Computed values

compound  symmetry  case  theory  remark  result
ordered Sr₀.₂₅Ca₀.₇₅Cl₂  Pm3̄m, No. 221  -  mBEEF  doubtful: the cell and its end members may not have kept one structure  mixing enthalpy with respect to Fm3̄m SrCl₂ and Fm3̄m CaCl₂ 5.737 meV/atom
PdAu₂Zn₂  R3̄m, No. 166  -1.5% biaxial strain in the (0001) plane  HSE06  -  volume 15 Å^3/atom